Computed values

[LDA] PbAlS2F [P4/mmm]: bulk modulus = 98 GPa